Calculated properties

When r-TiO2 (rutile phase) (biaxially strained (101) film, ε = -3%, space group P21/c) is calculated with DFT (PBEsol) (remark: not checked against measurements), the strain energy referenced to the fully relaxed, stress-free cell is 68.4 meV per formula unit and the mean of the two in-plane principal stresses (tension taken as positive) is -12.3 GPa.